{"formula": "HfZrO4", "sg": "Pc", "case": "Sr on Hf's site next to a vacancy of O, polar orthorhombic phase, Hf and Zr in alternate (001) planes, charge -1, spin 1/2, on the O site with 2 Hf and 1 Zr at a mean 2.11 Å, about C1 symmetry, nucleus: Zr with 7 O at 2.04 to 2.27 Å, 3.53 Å from the atom with the most spin", "xc": "HSE06", "quadrupole coupling eQVzz/h of ⁹¹Zr [MHz]": 21.7, "field-gradient asymmetry η": 0.60, "net spin on the atom (in its Voronoi cell) [electrons]": 0.008, "net s spin on the atom (in its PAW sphere) [electrons]": 0.003, "net d spin on the atom (in its PAW sphere) [electrons]": 0.005}
{"formula": "near-interface N dangling bond back-bonded to two Si for Si3N4 on polar Al0.25Ga0.75N faces", "case": "2.4 Å into the amorphous Si3N4 from interface 2, the N face, (000-1), of Al0.25Ga0.75N against Si3N4, total charge 0, reaction: N-H + H′2 → N-H′ + HH′", "xc": "RPBE + transition-state theory with a kT/h prefactor", "remark": "one path at one site in one model; an end point may not be fully relaxed; more than one step, with one saddle converged; not checked against measurements", "log10 of the zero-point-corrected forward rate per second (at 125 °C)": -1.3, "log10 of the zero-point-corrected forward rate per second (at 400 °C)": 4.7}
{"formula": "polar-oriented Al0.25Ga0.75N with SiO2 overlayers", "case": "Ga atom (bonded to 4 N at 1.95 to 1.97 Å; 3.5 Å from the defect's centre; 3.9 Å into the Al0.25Ga0.75N from the interface at the N face (000-1) of Al0.25Ga0.75N) at interstitial H (charge +1; 5.1 Å into the Al0.25Ga0.75N from the interface at the N face (000-1) of Al0.25Ga0.75N) in a stack", "xc": "PBEsol ΔSCF on HSE06 geometries", "remark": "atoms' shifts narrowly missed their lab check; one small model of the interface", "core-level Ga 2p binding-energy shift (relative to the same atom without the defect) [eV]": 0.29, "initial-state part of the Ga 2p shift (relative to the same atom without the defect) [eV]": 0.29, "final-state (screening) part of the Ga 2p shift (relative to the same atom without the defect) [eV]": 0.00}
{"formula": "amorphous InGaZnO4 (cooled at 270 K/ps)", "case": "O atom (neighbours Zn at 1.88 Å (which has 4 O), Zn at 1.97 Å (3 O), Zn at 1.98 Å (4 O), Zn at 2.05 Å (4 O); 2.69 Å from the defect) at an O vacancy holding one H (charge -1; as H on metal; the missing O was bonded to 1 In, 1 Ga and 2 Zn; nearest metals Ga at 1.7 Å, Zn at 1.9 Å, In at 2.1 Å, Zn at 2.2 Å and Zn at 3.4 Å)", "xc": "LAK on r2SCAN geometries", "remark": "such values missed their lab check; a learned potential made the glass; metals trap two of the electrons, and in HSE06 such forms are almost never as stable as charge +1", "quadrupole coupling C_Q of ¹⁷O [MHz]": 3.00, "field-gradient asymmetry η": 0.14}
{"formula": "the reaction cyclo[CCH(O)CH2CH2CCHCH2CH2]* → cyclo[CCCH2CH2CCH(O)CH2CH2]* + H* on Ir(100)", "xc": "rev-vdW-DF2", "remark": "not checked against measurements", "reaction energy (each species adsorbed separately) [eV]": -0.48}
{"formula": "NiCl adsorbed on Al/Ni-terminated NiAl(110) precovered with 22.4 Ni per nm²", "case": "0.94 nm² cell", "xc": "rev-vdW-DF2", "remark": "the surface itself rearranges; the layer rearranges into a higher form than its reference, and a lower one may exist; an adsorbed state may be short-lived", "shortest bond from adsorbate Ni to surface Ni [Å]": 2.34, "shortest bond from adsorbate Cl to surface Ni [Å]": 2.25, "Ni-Cl bond length within the adsorbate [Å]": 2.25}
{"formula": "chd adsorbed on Mo(110) precovered with 5.3 Br per nm²", "case": "1.12 nm² cell, chd: 1,3-cyclohexadiene", "xc": "rev-vdW-DF2", "remark": "this method missed its lab check on clean surfaces; the layer rearranges into a higher form than its reference, and a lower one may exist", "adsorption energy (negative if bound) [eV]": -1.41, "change in adsorption energy from the clean surface (positive if weaker) [eV]": 1.26}
{"formula": "alpha-GaN", "case": "pair made of a Sc substitutional on Ga and a Mn substitutional on Ga (Sc_Ga–Mn_Ga), charge -1, spin 5/2, about Cs symmetry, nucleus: N with 3 Ga at 1.90 to 1.91 Å and 1 Mn at 2.07 Å, 2.07 Å from the atom with the most spin", "xc": "HSE06", "isotropic ¹⁴N hyperfine coupling a [MHz]": 1.25, "axial ¹⁴N hyperfine coupling b (A∥ = a + 2b) [MHz]": 0.31, "quadrupole coupling eQVzz/h of ¹⁴N [MHz]": -1.52, "field-gradient asymmetry η": 0.01, "net spin on the atom (in its Voronoi cell) [electrons]": 0.063, "net s spin on the atom (in its PAW sphere) [electrons]": 0.002}
{"formula": "polar orthorhombic (Pca21) Hf0.5Zr0.5O2 with Sc on 12.5% of the cation sites and compensating vacancies on 3.12% of the O sites", "case": "(001) film at +2% biaxial strain, one quasi-random Hf14Zr14Sc4O62 cell, lowest unconstrained path found for polarization reversal in 32 formula units", "xc": "r2SCAN+rVV10", "volume per cation site (at the transition state) [Å³]": 34.44, "calculated band gap (at the transition state) [eV]": 4.2}
{"formula": "4H-SiC", "sg": "No. 186", "case": "pair made of a Sc substitutional on Si and a B substitutional on C (Sc_Si–B_C), 4H polytype, charge 0, on the C site with 4 Si at 1.88 to 1.90 Å and the Si site with 4 C at 1.88 to 1.89 Å", "xc": "r2SCAN", "Bader charge of C (one atom 3.5 Å from the defect's centre, the higher in value of 2 sorts there) [e]": -2.62, "Bader charge of C (one atom 3.6 Å from the defect's centre) [e]": -2.65, "Bader charge of Si (one atom 4.1 Å from the defect's centre) [e]": 2.75, "Bader charge of Si (one atom 4.7 Å from the defect's centre) [e]": 2.72}
{"formula": "a free-standing (100) film of 6 cation layers cut from polar orthorhombic (Pca21) ZrO2", "case": "polar axis c, 1×2 cell, bare, doped with 1 Nb for Zr and 1 N for O per 51 Å² cell, dopants in the middle layers", "xc": "PBEsol on r2SCAN+rVV10 geometries", "remark": "not checked against measurements; the doped film is only metastable", "solution energy (taking up monoclinic NbON and giving off monoclinic ZrO2) [eV per Nb]": 0.566, "magnitude of the change on doping in the vacuum-level step [eV]": 0.07}
{"formula": "the aqueous cleavage of the Si-H bond of Si(SiH3)2(OH)-H (a cluster model of silicon) by HF with H3O⁺", "case": "3 further explicit waters, etchant at 1 mol/L, its parts already together, associative path", "xc": "PBE0-D3(BJ)/SMD//B3LYP-D4", "remark": "this method missed its lab check; the change with temperature is unreliable", "log10 of the Eyring rate per bond in s⁻¹ (80 °C, 1 mol/L of preassociated etchant)": 2.0}
{"formula": "NH3-assisted hydrolysis of the Si–O bond in the SiO2 cluster model Si(OH)F2-OSi(OH)3 in aqueous solution", "case": "3 further explicit waters, etchant at 1 mol/L, associative path", "xc": "ωB97M-V/SMD//B3LYP-D4", "remark": "this method missed its lab check", "electronic energy of the reactant complex relative to the separated reactants [kJ/mol]": -96.7, "electronic energy of the first transition state relative to the separated reactants (Si-O forms and H transfer) [kJ/mol]": -62.6, "electronic energy of the intermediate relative to the separated reactants (adduct) [kJ/mol]": -118.2, "electronic energy of the second transition state relative to the separated reactants (Si-O breaks) [kJ/mol]": -52.3, "electronic energy of the product complex relative to the separated reactants [kJ/mol]": -78.0}
{"formula": "6-cation-layer rutile (P42/mnm) GeO2(101) slab in vacuum", "case": "2×1 cell, with 1 × (3 O replaced by 2 N) on each face per 46 Å² cell", "xc": "r2SCAN+rVV10", "remark": "not checked against measurements", "surface energy (mean of both faces, relative to the crystal and free NH3 and H2O at 0 K) [J/m2]": 2.8, "energy relative to the bulk rutile (P42/mnm) phase and free NH3 and H2O at 0 K [meV per cation]": 684.1, "energy change from the bare film (per 3 O replaced by 2 N, taking up NH3 and giving off H2O, negative if favorable) [eV]": 2.240, "magnitude of the difference between its faces' vacuum levels [eV]": 0.00, "change in ionisation energy from the bare film (from the bulk band edge, mean of both faces) [eV]": 0.48}
{"formula": "hydroxylated wurtzite ZnO(10-10), with 3.0 terminal OH, 3.0 bridging OH and 3.0 H2O per nm²", "case": "C atom (in C4H10AlO; bonded to 3 H and Al) of the adsorbed product of the step O-H* + AlMe2(OiPr) → O-AlMe(OiPr)* + CH4, coverage 0.75 per nm²", "xc": "HSE06 ΔSCF on r2SCAN+rVV10 geometries", "remark": "not checked against measurements; the product may have lower forms", "core-level C 1s binding-energy shift (relative to C bonded to 3 H and Al in gaseous AlMe2(OiPr)) [eV]": -1.24}
{"formula": "amorphous In-Ga-O with In:Ga = 2:1", "case": "Ga atom (bonded to 5 O; 3.96 Å from the defect) at an O vacancy holding two H (charge 0; as two H on metals; the missing O was bonded to 2 In and 2 Ga; nearest metals In at 1.9 Å, Ga at 2.1 Å, In at 2.1 Å, Ga at 2.9 Å and Ga at 3.4 Å)", "xc": "r2SCAN", "remark": "not checked against measurements; a learned potential made the glass; includes a lasting rearrangement of the glass; with the core hole its sign may differ", "initial-state Ga 1s binding-energy shift (relative to its element's mean in the defect-free film) [eV]": -0.12, "initial-state Ga 1s binding-energy shift (relative to the same atom without the defect) [eV]": -0.05}